When interstitial N in bixbyite In2O3 in Ia-3 (charge 0, spin 1/2, about C1 symmetry, nucleus: In with 5 O at 2.12 to 2.24 Å and 1 N at 2.16 Å, 2.16 Å from the atom with the most spin) is calculated with PBEsol on HSE06 geometries, the CQ(¹¹⁵In) is -189 MHz and the Voronoi spin population of the atom is 0.007 electrons.

When V_Zn-V_O in indium gallium zinc oxide in P2/m (Ga and Zn ordered in rows, charge +1, spin 1/2, on the O site with 2 Ga and 2 Zn at a mean 1.99 Å, about C1 symmetry, nucleus: In with 6 O at 2.13 to 2.23 Å, 2.22 Å from the atom with the most spin) is calculated with PBEsol on HSE06 geometries, the CQ(¹¹⁵In) is 191 MHz and the Voronoi spin population of the atom is -0.004 electrons.